Simulation summary

## Rb12WO6 (R-3)
r2SCAN results
energy width ΔE of the transparent range above the lowest plasmon resonance: 2.75 eV
width of the energy window where the principal components of Re ε differ in sign: 0.00 eV
CIE 1976 a,b chroma: 37
lightness index L*: 31
color coordinate a*: 29
b* value: 22

## (NH4)4NbW4O15 (P-4)
r2SCAN results
energy width ΔE of the transparent range above the lowest plasmon resonance: 1.45 eV
width of the energy window where the principal components of Re ε differ in sign: 0.00 eV
CIE 1976 a,b chroma: 54
lightness index L*: 28
color coordinate a*: 53
b* value: -10

## Sr2Ag4Nb3O10 (Cmmm)
r2SCAN+rVV10 results
energy width ΔE of the transparent range above the lowest plasmon resonance: 1.62 eV
width of the energy window where the principal components of Re ε differ in sign: 1.30 eV
CIE 1976 a,b chroma: 6
lightness index L*: 43
color coordinate a*: 4
b* value: -4

## CsCr3S3 (Fmmm)
r2SCAN results
energy width ΔE of the transparent range above the lowest plasmon resonance: 0.27 eV
width of the energy window where the principal components of Re ε differ in sign: 0.42 eV
CIE 1976 a,b chroma: 2
lightness index L*: 53
color coordinate a*: -2
b* value: -1

## KBa3Bi4O12 (P-42m)
r2SCAN+rVV10 results
energy width ΔE of the transparent range above the lowest plasmon resonance: 0.61 eV
width of the energy window where the principal components of Re ε differ in sign: 0.01 eV
CIE 1976 a,b chroma: 22
lightness index L*: 30
color coordinate a*: -8
b* value: -20

## Bi2Hg3TaF12 (P-1)
r2SCAN+rVV10 results
energy width ΔE of the transparent range above the lowest plasmon resonance: 3.08 eV
width of the energy window where the principal components of Re ε differ in sign: 2.30 eV
CIE 1976 a,b chroma: 20
lightness index L*: 68
color coordinate a*: -2
b* value: 20

## LiHf3N4 (Pm-3m)
r2SCAN results
energy width ΔE of the transparent range above the lowest plasmon resonance: 0.75 eV
width of the energy window where the principal components of Re ε differ in sign: 0.00 eV
CIE 1976 a,b chroma: 28
lightness index L*: 35
color coordinate a*: -2
b* value: -28

## NaSr3Ta4O12 (Im-3)
r2SCAN results
energy width ΔE of the transparent range above the lowest plasmon resonance: 3.11 eV
width of the energy window where the principal components of Re ε differ in sign: 0.00 eV
CIE 1976 a,b chroma: 94
lightness index L*: 59
color coordinate a*: 54
b* value: 77

## Ca5PtAu2 (Pbam)
r2SCAN results
energy width ΔE of the transparent range above the lowest plasmon resonance: 0.00 eV
width of the energy window where the principal components of Re ε differ in sign: 0.00 eV
CIE 1976 a,b chroma: 5
lightness index L*: 85
color coordinate a*: 0.00
b* value: 5

## SrCa3Cd2 (P6/mmm)
r2SCAN results
energy width ΔE of the transparent range above the lowest plasmon resonance: 0.00 eV
width of the energy window where the principal components of Re ε differ in sign: 0.00 eV
CIE 1976 a,b chroma: 9
lightness index L*: 87
color coordinate a*: -2
b* value: 9

## Cs2Au3Br (P-3m1)
r2SCAN results
energy width ΔE of the transparent range above the lowest plasmon resonance: 0.00 eV
width of the energy window where the principal components of Re ε differ in sign: 1.69 eV
CIE 1976 a,b chroma: 13
lightness index L*: 65
color coordinate a*: 10
b* value: 8

## K3Ba2Bi5O15 (R-3m)
r2SCAN+rVV10 results
energy width ΔE of the transparent range above the lowest plasmon resonance: 0.30 eV
width of the energy window where the principal components of Re ε differ in sign: 0.00 eV
CIE 1976 a,b chroma: 4
lightness index L*: 38
color coordinate a*: -3
b* value: -4